Simulation summary

According to DD-RSH-CAM, Br on Sb's site in AlSb (F-43m) has a distance from the Br atom to its nearest neighbour, Al (charge 0) of 2.53 Å and a displacement of the Br atom from the lattice site (charge 0) of 1.01 Å.